Computed values

| Crystal | Symmetry | Theory | Result |
|---|---|---|---|
| ErAgTe₂ | No. 113 | r2SCAN+rVV10 | hole effective mass mh* in the (001) plane 0.48 mₑ; mh* along c 0.35 mₑ |
| Tl₂ReO₂F₄ | No. 12 | r2SCAN+rVV10 | effective hole mass along a direction 7° from the a axis 20 mₑ; mh* along b 39 mₑ; m* of holes at 7° from the normal to (001) 44 mₑ |
| Sr₂MnMoO₆ | No. 1 | r2SCAN+U | hole effective mass at 2° from [1−10] 1.1 mₑ; hole effective mass at 3° from [11−1] 3.4 mₑ |
| K2LiCdBr5 | Cmc21 | r2SCAN+rVV10 | a-axis hole effective mass 1.5 mₑ; mh* along c 8.7 mₑ |